Simulation summary

With r2SCAN shifted to the HSE06 gap, we obtain for Ba2La4Ti5O18 [R3m] a refractive index for 589 nm light polarised normal to the c axis of 2.36 and an index of refraction along c at a wavelength of 589 nm of 2.31. With r2SCAN shifted to the HSE06 gap, we obtain for Li$_{3}$Mg$_{2}$NpO$_{6}$ [C2/m] a principal refractive index at 589 nm (axis inclined 34° to c) of 1.82, a refractive index at 589 nm for light polarized along b of 1.89 and a refractive index at 589 nm in a direction 17° from the a axis of 1.93. With r2SCAN+rVV10 shifted to the HSE06 gap, we obtain for Sr$_{2}$AgP [R$\bar{3}$m] a refractive index for 589 nm light polarised normal to the c axis of 4.05 and an index of refraction along c at a wavelength of 589 nm of 3.94. In the lab, ZnSO4·H2O (C2/c) shows a refractive index of 1.576 (gunningite, at 589 nm, middle principal value). With r2SCAN shifted to the HSE06 gap, we obtain for ZnSO$_{4}$·H$_{2}$O [C2/c] a principal refractive index at 589 nm (axis inclined 48° to c) of 1.61, a refractive index at 589 nm for light polarized along b of 1.62 and a refractive index at 589 nm in a direction 21° from the a axis of 1.67. With r2SCAN+rVV10 shifted to the HSE06 gap, we obtain for SrCa2PbS4 [Imma] a real part of the refractive index for E ∥ a at 589 nm of 2.53, a refractive index at 589 nm for light polarized along b of 2.54 and an index of refraction along c at a wavelength of 589 nm of 2.53. With r2SCAN+rVV10 shifted to the HSE06 gap, we obtain for SnGeTe2 [R-3m] a refractive index for 589 nm light polarised normal to the c axis of 3.39 and an index of refraction along c at a wavelength of 589 nm of 3.34. Calculations on PbMn$_{3}$(PO$_{4}$)$_{3}$ [Imma] with r2SCAN+U shifted to the HSE06 gap yield a real part of the refractive index for E ∥ a at 589 nm of 2.21, a refractive index at 589 nm for light polarized along b of 1.91 and an index of refraction along c at a wavelength of 589 nm of 1.89. Measurements on MgO (Fm-3m) find a refractive index of 1.7 (infrared material). Measurements on MgO (periclase, Fm-3m) find a refractive index of 1.74 (visible light). With r2SCAN shifted to the HSE06 gap, we obtain for MgO [P3m1] a refractive index for 589 nm light polarised normal to the c axis of 1.65 and an index of refraction along c at a wavelength of 589 nm of 1.66.